Computed values

At the r2SCAN+rVV10 level, a surface Ta atom (bonded to 10 Ta, and to Ru of the adsorbate; 0.1 Å below the adsorbate-free surface's top heavy atom) beside reacted RuO4 (split into ORu (on Ta) and 3 × O (on Ta)) on bare Ta(110) (coverage 0.81 per nm²) (remark: other products may be lower) shows a smallest bonded Ta–Ta distance of 2.69 Å, a maximum bond distance r_max(Ta–Ta) of 3.49 Å and a Ta–Ru bond length to the adsorbate of 2.36 Å.